compound  symmetry  method  result
NaPuO4  P21/c  DFT-r2SCAN  hole effective mass at 14° from the normal to the ab plane 6.6 m₀; hole band mass in a direction inclined at 14° to [100] 12 m₀; hole effective mass along b 14 m₀
InPO₄·H₂O  P1̄  DFT-r2SCAN  m*_h (8° off [111]) 3.6 m₀; m*_h (17° off [011̄]) 5.7 m₀; hole band mass in a direction inclined at 15° to [100] 20 m₀
Na₂Cr₂TiSe₆  C2/m  DFT-r2SCAN  hole effective mass along b 0.63 m₀; a-axis hole mass m_h,a 0.65 m₀; effective hole mass along the ab-plane normal 16 m₀
Li₂SrHgF₈  P1̄  DFT-r2SCAN  hole effective mass at 13° from the normal to the ab plane 4.2 m₀; hole band mass in a direction inclined at 19° to [100] 8.6 m₀; effective mass of holes at 19° to the b-axis 36 m₀
Ba₆PtTi₅O₁₈  P3m1  DFT-r2SCAN  basal-plane hole effective mass 3.4 m₀
C14H14N2Na2O5  Pc  r²SCAN+rVV10  hole effective mass along b 4.1 m₀; hole effective mass along the c axis 4.4 m₀
BiAsO₃  P2₁/m  r²SCAN+rVV10  a-axis hole mass m_h,a 0.83 m₀; hole effective mass along b 3.1 m₀; effective hole mass along the ab-plane normal 6.7 m₀
KSc₅Se₈  C2/m  r²SCAN+rVV10  hole effective mass along b 0.33 m₀; m_h* (⊥ bc plane) 0.54 m₀; hole effective mass along the c axis 2.0 m₀
LiCoTiSe3  P21/m  DFT-r2SCAN  hole effective mass along b 0.88 m₀; m*_h (2° off [101]) 1.1 m₀; m*_h (18° off [101̄]) 15 m₀
Cs₆WP₄  P6₃mc  r²SCAN+rVV10  basal-plane hole effective mass 1.8 m₀; hole effective mass along the c axis 1.3 m₀
RbK₃Cd₂H₈  P3̄m1  DFT-r2SCAN  basal-plane hole effective mass 3.9 m₀; hole effective mass along the c axis 3.2 m₀
Bi₂CmO₄Cl  P4/mmm  DFT-r2SCAN  basal-plane hole effective mass 1.4 m₀